Simulation summary

1. MnGaSe2Br (space group P2/m, no. 10): LDA (remark: not the ground state) net spin moment 0.94 μB per atom